Computed values

Task: estimate the PBE+D3(BJ) result for the calcium indium silicide CaIn2Si2 (P4mm) (+1.5% strain along [001], no Poisson relaxation).
Answer: density of electronic states g(E) within roughly 0.2 eV on either side of the Fermi level 0.168 states/eV per atom, E_strained − E_unstrained 1.150 meV/atom and uniaxial stress σ (positive in tension) 0.881 GPa

Task: estimate the DFT-PBEsol result for Ag2BaPAs (I4mm).
Answer: density of electronic states g(E) within roughly 0.2 eV on either side of the Fermi level 0.370 states/eV per atom